Q: What does r²SCAN give for substitutional N on the O site (N(O)) (site 1 of 3) in B-tantalum pentoxide (10% N substitution) (remark: doubtful)?
A: The highest spin moment of any atom is 0.544 μ_B.

Task: estimate the EAM (force field) result for Mo5Ti (P2/m, no. 10).
Answer: volume per atom 15.9 Å³/atom

Q: What does PBEsol give for a neutral Cl interstitial in Li2AgCl3 (Immm) (30-atom cell)?
A: The maximum host-atom displacement is 1.159 angstrom.

Task: estimate the PBEsol result for InSc2 (10-10) (P6_3/mmc, no. 194) (film thickness 8.6 Å).
Answer: surface energy γ 1.43 J m⁻²

Task: estimate the PBE result for a neutral Pd vacancy (V(Pd)) (next to 2 Pd, 2 Pt and 6 Si) in NiPd2PtSi4 (Pm, no. 6) (32 atoms per supercell).
Answer: average displacement of first-nearest-neighbor atoms away from the defect site -0.082 angstrom and maximum host-atom displacement 0.255 angstrom

Q: What does optB88-vdW give for NiPtZn2 (Pmmm, no. 47)?
A: The density of states within about 0.2 eV of the Fermi energy is 0.250 states/eV per atom.

Q: What does HSE06@PBE give for a sheet of Ga3Te2S?
A: The theoretical band gap is 2.43 eV.

Q: What does PBE give for substitutional Cu on the Ni site (Cu(Ni)) (site 2 of 2) in MgNi4S8 (R-3m, no. 166) (1 of 8 replaced)?
A: The substitution energy is 0.61 eV.

Task: estimate the revPBE result for Sr3CuFe2O6 (P4/mmm).
Answer: density of states within about 0.4 eV of the Fermi energy 0.394 states/eV per atom, spin polarisation in the vicinity of the Fermi level -63.70 % and highest spin moment of any atom 2.914 μ_B

Q: What does PBEsol give for PdPtS2Se2 (001) (P2_1/c, no. 14) (film thickness 11.2 Å)?
A: The surface energy γ is 0.74 J m⁻².

Task: estimate the WC result for AsB6N5 (P31m, no. 157) (remark: doubtful: it includes the strain energy of another functional's geometry).
Answer: BAs–BN mixing energy (P63mc endmembers as reference) 422.2 meV/atom

Q: What does PBE give for CHf2O (10-10) (R-3m, no. 166) (film thickness 3.8 Å)?
A: The surface energy γ is 2.17 J m⁻².

Q: What does PBE+D3 give for zinc blende aluminum arsenide (110) (F-43m, no. 216) (film thickness 16.1 Å)?
A: The electron affinity (EA) is 4.34 eV.
Measurements on AlAs (F-43m) find an electron affinity of 3.5 eV (300 K).

Task: estimate the HSE06 result for the (010) surface of Sc2Se3 (scandium(III) selenide) (Pnma, no. 62) (film thickness 3.8 Å).
Answer: electron affinity (EA) 3.69 eV

Task: estimate the PBE+D3(BJ) result for substitutional Si on the In site (Si(In)) (4-fold site) in CIn2S (R3m, no. 160) (1 of 26 replaced) (remark: doubtful: it includes the strain energy of another functional's geometry).
Answer: substitution energy 0.17 eV

Task: estimate the PBE result for Al3AsP2 (Pmn2_1, no. 31).
Answer: m_h* (harmonic average over directions) 0.403 m0, G_VRH 44.63 GPa and Young's modulus (Voigt–Reuss–Hill average) 112.3 GPa